First-principles data

ScLuN2 in P3m1 | DFT (r2SCAN) | cell volume per atom 12.3 Å^3/atom
AuNb2Hf in P4/mmm | r2SCAN+SOC | cell volume per atom 18.7 Å^3/atom